Crystal, Symmetry, Case, Theory, Remark, Result
NH3-aided reaction of Si(OH)3-NHSiH3 (SiN cluster model) with liquid water to break the Si-N bond, -, "3 additional explicit water molecules, 1 M etchant, associative mechanism", ωB97M-V/SMD//B3LYP-D4, this method missed its lab check; ωB97M-V's Si-N barriers are far below those from measured etch rates, in vacuo electronic energy contribution to the free energy of activation at 25 °C -11.1 kJ/mol; continuum solvation contribution to the Gibbs energy of activation at 25 °C 0.1 kJ/mol; ΔZPE‡ at 25 °C 10.4 kJ/mol; thermal enthalpy contribution to ΔG‡ at 25 °C -4.9 kJ/mol; activation entropy term −TΔS‡ at 25 °C 64.6 kJ/mol
gas-phase dissociative electron attachment e⁻ + PCl2(OiPr) → PCl2⁻ + OiPr, -, -, B2GP-PLYP-D3(BJ)//ωB97X-D3(BJ), not checked against measurements, minimum energy thermochemically required for the reaction at 0 K 2.31 eV
decomposition of surface-bound BH2Cl to surface-bound BHCl and hydrogen adatom on Ni(111), -, -, RPBE//rev-vdW-DF2, -, activation energy (Ea) relative to the adsorbed reactant state 0.05 eV; ETS relative to the gas-phase reactant -1.00 eV
monoclinic HfO2, "P21/c, #14", "interstitial B atom (B_i), charge 0, spin 1/2, about C1 symmetry, nucleus: O with 1 B at 1.50 Å and 3 Hf at 2.11 to 2.35 Å, 1.5 Å from the atom with the most spin", DD-PBE0 on HSE06 geometries, this charge is never the stable one, Fermi contact hyperfine coupling a_iso of ¹⁷O -25.3 MHz; anisotropic part b of the ¹⁷O hyperfine interaction (A∥ = a_iso + 2b) -10.2 MHz; ∫(ρ↑ − ρ↓) dV over the atom's Voronoi cell 0.073 electrons
gaseous B(NCO)3, -, name: tris(isocyanato)borane, r2SCAN-D4//ωB97X-D3(BJ), not checked against measurements, adiabatic ionization energy 10.43 eV; adiabatic electron affinity (EA_a) 0.76 eV; anion VDE 1.55 eV
"clean Si(001)-2×1, strained by −1.5% in its plane", -, "reaction SiH2Cl2(g) → SiHCl2* + H* (dissociative adsorption) at the two atoms of one dimer (bare Si and bare Si), 2.29 nm² cell", transition-state theory on RPBE//r2SCAN+rVV10, r2SCAN+rVV10 missed its lab check on barriers, log10 of the reaction rate per free site in s⁻¹ from the gas at 1 Torr and 400 °C -2.2; log10 of the reaction rate per free site in s⁻¹ from the gas at 1 Torr and 600 °C -1.4; log10 of the reaction rate per free site in s⁻¹ from the gas at 1 Torr and 800 °C -0.8; log10 of the reaction rate per free site in s⁻¹ from the gas at 1 Torr and 1000 °C -0.4
"restructured, hydroxylated h-La2O3(0001) surface bearing OH, after OH-to-Br exchange at 5.0 sites per nm²", -, 1.20 nm² supercell, HSE06//r2SCAN+rVV10, "a rebuilt layer, which a real surface needn't reach", "vacuum level offset between the modified and unmodified surfaces (modified minus unmodified), referenced to the bulk-like region of the slab 2.74 eV"
tetragonal (P42/nmc) Hf0.5Zr0.5O2, -, "stress-free, one quasi-random Hf16Zr16O64 cell", PBEsol, the same calculation in r2SCAN+rVV10 missed its lab check; functionals disagree widely, "mean static k value at fixed strain 63.4; lowest principal low-frequency permittivity at constant strain, electronic plus ionic 18.8; median principal value of the static relative permittivity tensor, constant strain 84.8; largest eigenvalue of the static dielectric tensor at fixed strain 86.6"